Simulation summary

Within DFT-PBEsol, HfZrV₂Ge₂ [I4mm, No. 107] is found to have an average volume per atom of 16.3 Å^3/atom.
Sc₆N₃S₂O [C2/m, No. 12] was studied in HSE12s+SOC, where its average volume per atom equals 13.2 Å^3/atom.
Within GFN1-xTB (tight binding), GaAl₂P₃ [P3m1, No. 156] (at 4 GPa) is found to have an average volume per atom of 20.7 Å^3/atom.
Within MS2, MgTl₂ZnF₆ [Fm-3m, No. 225] is found to have an average volume per atom of 13.8 Å^3/atom.